DFT results

We ran DFT (r2SCAN) on CdGeO3 ilmenite and found that its rms vibrational amplitude of cadmium in the c direction at 298 K is 0.082 Å, its 298 K rms displacement ⟨u_⊥c²⟩^(1/2) of cadmium atoms is 0.078 Å, its rms vibrational amplitude of germanium in the c direction at 298 K is 0.069 Å, its 298 K rms displacement ⟨u_⊥c²⟩^(1/2) of germanium atoms is 0.059 Å, its rms vibrational amplitude of oxygen in the c direction at 298 K is 0.081 Å and its 298 K rms displacement ⟨u_⊥c²⟩^(1/2) of oxygen atoms is 0.074 Å.
We ran r²SCAN+rVV10 on CsGdHgSe3 in Cmcm and found that its root-mean-square displacement of mercury atoms along a at 298 K is 0.140 Å, its u_rms(Hg) along b at 298 K is 0.165 Å, its rms vibrational amplitude of mercury in the c direction at 298 K is 0.108 Å, its root-mean-square displacement of selenium atoms along a at 298 K is 0.110 Å, its u_rms(Se) along b at 298 K is 0.119 Å and its rms vibrational amplitude of selenium in the c direction at 298 K is 0.108 Å.
We ran r²SCAN+rVV10 on Rb6H5Cl in C2/m and found that its root-mean-square displacement of chlorine atoms along a at 298 K is 0.164 Å, its u_rms(Cl) along b at 298 K is 0.166 Å and its rms vibrational amplitude of chlorine in the c direction at 298 K is 0.166 Å.
We ran r²SCAN+U on Mn2Ge3O8 in C2/m and found that its root-mean-square displacement of manganese atoms along a at 298 K is 0.073 Å, its u_rms(Mn) along b at 298 K is 0.073 Å, its rms vibrational amplitude of manganese in the c direction at 298 K is 0.078 Å, its root-mean-square displacement of germanium atoms along a at 298 K is 0.067 Å, its u_rms(Ge) along b at 298 K is 0.057 Å and its rms vibrational amplitude of germanium in the c direction at 298 K is 0.057 Å.